Calculated properties

| Compound | Case | Method | Remark | ΔEB(W 4f) relative to the same atom in the defect-free system [eV] | W 4f ΔBE, initial-state part (with defect minus without, same atom) [eV] | Final-state (screening) contribution to the W 4f binding energy shift relative to the same atom in the defect-free structure [eV] |
|---|---|---|---|---|---|---|
| metal-insulator-metal stack (amorphous SiO2, W(110) electrodes, O excess of 1.8 atoms/nm²) | W atom (bonded to 1 O at 2.16 Å and 8 W at 2.63 to 3.20 Å; 3.2 Å from the defect's centre; in the electrode's outer plane) at a W vacancy (in the electrode's outer plane) in a stack | PBEsol ΔSCF on r2SCAN geometries | atoms' shifts narrowly missed their lab check; one small model of the interface; the stack has a lower, rebuilt form | -0.14 | -0.17 | 0.03 |